Calculated properties

Compound & Space group & Method & Computed min. direct gap [eV] & m$_h$* (harmonic average over directions) [m_e] \\
\hline
SrSn$_5$Te$_6$ & C2/m & HISS & 0.840 & 0.109 \\